crystal & system & theory & remark & result \\
\hline
OH-terminated amorphous InGaZnO4 (6.9 OH nm⁻²) & band of the bend of OH bonded to Ga (the higher in wavenumber of 2 such; one mode per cell) at the reacting site before the step O-H* + WF6 → O-WF5* + HF, 1.2 nm² per periodic cell & r2SCAN+rVV10 & not checked against measurements; one small patch, and a learned potential made the glass & infrared intensity (per cell, field normal to the surface) 19 km/mol \\
(101) surface of α-cristobalite SiO2 with 4.9 Q³ silanols/nm² & band of the rock of CH3 bonded to N (the 3rd highest in wavenumber of 4 such; one mode per cell) at the reacting site after the step O-H* + SiMe2(NMe2)2 → O-SiMe2(NMe2)* + HNMe2, 1.6 nm² per periodic cell & rev-vdW-DF2 & not checked against measurements; the product may have lower forms & infrared intensity (per cell, field normal to the surface) 7.7 km/mol \\
pristine Ru(0001) & band of the umbrella of CH3 bonded to N (2 modes per cell) at the reacting site before the step SiMe3* → SiMe2* + Me* (earlier: SiMe3(NMe2) dissociates at its bond to NMe2), 1.0 nm² per periodic cell & rev-vdW-DF2 & not checked against measurements & infrared intensity (per cell, field normal to the surface) 1.5 km/mol \\
Si(100)-(2×1), with one H on each dimer atom & band of the bend of SiH bonded to three Si (10 modes per cell) at the reacting site before the step Si-H* + MoOCl4 → Si-MoOCl3* + HCl, 1.2 nm² cell & r2SCAN+rVV10 & not checked against measurements & infrared intensity (per cell, field normal to the surface) 1.1 km/mol \\
hydroxylated m-HfO2(-111) (2.3 terminal OH and 2.3 μ-OH per nm²) & band of the O-H stretch of OH bonded to two Hf (2 modes per cell) at the reacting site before the step O-H* + RuCp2 → O-Ru(C5H5)* + CpH, 1.3 nm² per periodic cell & PBEsol & not checked against measurements; rough, from few k-points & infrared intensity (per cell, summed over both in-plane directions) 59 km/mol \\
hydroxylated α-Al2O3(0001) (15.3 bridging OH/nm²) & band of the rock of CH2 bonded to two C (mixed with the rock of CH3 bonded to C; one mode per cell) at the reacting site after the step O-H* + Ru(EtCp)2 → O-Ru(EtCp)* + EtCpH, 1.4 nm² per periodic cell & PBEsol & not checked against measurements; the product may have lower forms; rough, from few k-points & infrared intensity (per cell, summed over both in-plane directions) 6.4 km/mol \\
otherwise H-saturated Ge(110) surface & band of the scissor of BH2 bonded to two Ge (one mode per cell) at the reacting site after the step B2H6(g) → BH3* + BH3(g) (at two bonded surface atoms (bare Ge and bare Ge)), 1.4 nm² per periodic cell & PBEsol & not checked against measurements; the product may have lower forms & infrared intensity (per cell, field normal to the surface) 18 km/mol \\
β-Si3N4(0001) covered with NH2 (6.0 nm⁻²) and NH (6.0 nm⁻²) & band of the Mo-N stretch of N bonded to Mo and Si (mixed with the Si-N stretch of N bonded to Mo and Si; twist of NH2 bonded to two Si; one mode per cell) at the reacting site before the step N-MoF5* + NH3 → N-MoF4(NH2)* + HF (earlier: MoF6 binds at N-H and loses F as HF; one surface proton had also moved), 1.5 nm² per periodic cell & PBEsol & not checked against measurements & infrared intensity (per cell, field normal to the surface) 220 km/mol \\